Calculated properties

Q: What does r²SCAN+rVV10 give for the (001) surface of CsMnP (space group P4/nmm)?
A: The specific surface energy is 0.14 J m-2.